Calculations on Al 2p in eta2-CuAl (reference: aluminium, in space group 225) with DFT (r2SCAN) yield a BE relative to EF of 72.79 eV, a core-level shift of 0.09 eV, a core-level binding energy shift due to initial-state effects of -0.10 eV and a final-state part of the XPS binding energy shift of 0.19 eV.